When Cu3AgMo2Te8 [F222] is calculated with rev-vdW-DF2, the mixing energy relative to Cu2MoTe4 and Ag2MoTe4 in the P-42m structure is 1.111 meV per atom.